B diffusion along the Σ17 (530)[001] symmetric tilt grain boundary in bcc W by r2SCAN (remark: this method missed its lab check) → energy barrier for interstitial boron migration parallel to [001] 2.84 eV, energy barrier for interstitial boron migration parallel to [3-50] 3.13 eV
B hopping along the Rh/TiN coincidence interface (Rh(111) ∥ TiN(111), Ti-terminated), matched at 16:13 surface cells, rotated by 13.9°, TiN strained by -0.4% and -0.4% by RPBE (remark: the same calculation in r2SCAN missed its lab check; an idealized interface) → energy barrier for interstitial boron migration parallel to [-101] 1.78 eV, energy barrier for interstitial boron migration parallel to [1-21] 1.78 eV
B diffusion along the coincidence interface of Rh(111) with bcc Ta(110), matched at 6:5 surface cells, rotated by 19.5°, Ta strained by -0.4% and -2.4% by RPBE (remark: the same calculation in r2SCAN missed its lab check; an idealized interface) → energy barrier for interstitial boron migration parallel to [-101] 1.56 eV, energy barrier for interstitial boron migration parallel to [1-21] 1.63 eV
B diffusion along the coincidence interface of Ru(0001) with N-terminated TiN(111), matched at 16:13 surface cells, rotated by 13.9°, TiN strained by 0.3% and 0.3% by RPBE (remark: the same calculation in r2SCAN missed its lab check; an idealized interface) → energy barrier for interstitial boron migration parallel to [2-1-10] 1.39 eV, energy barrier for interstitial boron migration parallel to [01-10] 1.39 eV
boron grain-boundary diffusion along the CSL Σ5 (310)[001] symmetric tilt boundary in face-centred cubic copper by RPBE (remark: the same calculation in r2SCAN missed its lab check) → energy barrier for interstitial boron migration parallel to [001] 0.96 eV, energy barrier for interstitial boron migration parallel to [1-30] 1.28 eV